Computed values

With r2SCAN, we obtain for a substitutional Ru impurity at the Ti site (Ru(Ti)) in rutile titanium dioxide a distance from the Ru atom to its nearest neighbour, O (charge -2) of 2.02 Å and a displacement of the Ru atom from the lattice site (charge -2) of 0.00 Å.
Calculations on a substitutional Ru impurity at the Si site (Ru(Si)) in sinoite (disilicon dinitride oxide) with DD-RSH-CAM yield a distance from the Ru atom to its nearest neighbour, O (charge -1) of 1.91 Å, a displacement of the Ru atom from the lattice site (charge -1) of 0.30 Å, a distance from the Ru atom to its nearest neighbour, O (charge -2) of 1.95 Å, a displacement of the Ru atom from the lattice site (charge -2) of 0.40 Å, a distance from the Ru atom to its nearest neighbour, N (charge -3) of 2.06 Å and a displacement of the Ru atom from the lattice site (charge -3) of 0.65 Å.
With DD-RSH-CAM, we obtain for the Ru interstitial (Ruᵢ) in copper(I) oxide (Cu₂O) (space group Pn3̄m) (remark: this charge state isn't settled) a distance from the Ru atom to its nearest neighbour, O (charge +3) of 1.97 Å.
With HSE06, we obtain for the Ru interstitial (Ruᵢ) in ferroelectric lithium niobate (space group R3c) (remark: the guest may have taken a host atom's site) a distance from the Ru atom to its nearest neighbour, O (charge +4) of 1.92 Å, a distance from the Ru atom to its nearest neighbour, O (charge +3) of 2.02 Å, a distance from the Ru atom to its nearest neighbour, O (charge +2) of 2.07 Å and a distance from the Ru atom to its nearest neighbour, O (charge +1) of 2.07 Å.
Calculations on Ru on Hf's site in HfSiO4 (space group I41/amd) with r2SCAN yield a distance from the Ru atom to its nearest neighbour, O (charge -4) of 2.10 Å and a displacement of the Ru atom from the lattice site (charge -4) of 0.73 Å.
Calculations on a substitutional Ru impurity at the Pb site (Ru(Pb)) in PZT 50/50 (Pb₂ZrTiO₆) (space group R3m) (substitutional site 3a, coordination number 9 with O ligands, mean bond length at the site 2.77 Å) with DD-RSH-CAM (remark: this charge state isn't settled) yield a distance from the Ru atom to its nearest neighbour, O (charge 0) of 2.02 Å, a displacement of the Ru atom from the lattice site (charge 0) of 1.35 Å, a distance from the Ru atom to its nearest neighbour, O (charge -1) of 2.05 Å, a displacement of the Ru atom from the lattice site (charge -1) of 1.52 Å, a distance from the Ru atom to its nearest neighbour, O (charge -2) of 2.11 Å and a displacement of the Ru atom from the lattice site (charge -2) of 2.07 Å.
With r2SCAN, we obtain for Ru on Sn's site in rutile SnO2 (space group P42/mnm) (remark: this charge state isn't settled) a distance from the Ru atom to its nearest neighbour, O (charge +2) of 1.94 Å and a displacement of the Ru atom from the lattice site (charge +2) of 0.00 Å.
With DD-RSH-CAM, we obtain for a substitutional Ru impurity at the Al site (Ru(Al)) in alpha-aluminum oxide a distance from the Ru atom to its nearest neighbour, O (charge 0) of 2.00 Å, a displacement of the Ru atom from the lattice site (charge 0) of 0.04 Å, a distance from the Ru atom to its nearest neighbour, O (charge -1) of 2.06 Å, a displacement of the Ru atom from the lattice site (charge -1) of 0.08 Å, a distance from the Ru atom to its nearest neighbour, O (charge -2) of 2.10 Å and a displacement of the Ru atom from the lattice site (charge -2) of 0.04 Å.
Calculations on Ru on Hf's site in monoclinic HfO2 (space group P21/c) with HSE06 yield a distance from the Ru atom to its nearest neighbour, O (charge -1) of 1.99 Å, a displacement of the Ru atom from the lattice site (charge -1) of 0.22 Å, a distance from the Ru atom to its nearest neighbour, O (charge -2) of 2.03 Å, a displacement of the Ru atom from the lattice site (charge -2) of 0.32 Å, a distance from the Ru atom to its nearest neighbour, O (charge -4) of 2.05 Å and a displacement of the Ru atom from the lattice site (charge -4) of 0.54 Å.
With HSE06, we obtain for a substitutional Ru impurity at the Ba site (Ru(Ba)) in tetragonal BTO (remark: the perfect host is probably unstable at 0 K) a distance from the Ru atom to its nearest neighbour, O (charge +6) of 1.59 Å, a displacement of the Ru atom from the lattice site (charge +6) of 1.10 Å, a distance from the Ru atom to its nearest neighbour, O (charge +5) of 1.60 Å, a displacement of the Ru atom from the lattice site (charge +5) of 1.08 Å, a distance from the Ru atom to its nearest neighbour, O (charge +4) of 1.59 Å and a displacement of the Ru atom from the lattice site (charge +4) of 1.09 Å.
Calculations on the Ru interstitial (Ruᵢ) in α-quartz germania (space group P3₁21) with HSE06 yield a distance from the Ru atom to its nearest neighbour, O (charge +4) of 1.83 Å, a distance from the Ru atom to its nearest neighbour, O (charge +3) of 1.89 Å, a distance from the Ru atom to its nearest neighbour, O (charge +2) of 2.05 Å, a distance from the Ru atom to its nearest neighbour, O (charge +1) of 1.98 Å and a distance from the Ru atom to its nearest neighbour, O (charge 0) of 2.10 Å.
Calculations on a substitutional Ru impurity at the In site (Ru(In)) in bixbyite indium(III) oxide (substitutional site 8a, coordination number 6 with O ligands, mean bond length at the site 2.18 Å) with DD-RSH-CAM yield a distance from the Ru atom to its nearest neighbour, O (charge 0) of 2.09 Å and a displacement of the Ru atom from the lattice site (charge 0) of 0.00 Å.